At the r2SCAN on HSE06 geometries level, the F<sub>O</sub>–Zr<sub>Y</sub> complex in cubic Y<sub>2</sub>O<sub>3</sub> (charge -1, spin 1/2, on the Y site with 6 O at a mean 2.28 Å, about C1 symmetry, nucleus: Y with 6 O at 2.23 to 2.36 Å, 3.76 Å from the atom with the most spin) (remark: hardly checked against measurements for such a metal; the orbital term is left out, and may be large; the isotropic part lacks core polarization) shows an isotropic ⁸⁹Y hyperfine coupling a of -14.8 MHz and an axial ⁸⁹Y hyperfine coupling b (A∥ = a + 2b) of -2.63 MHz.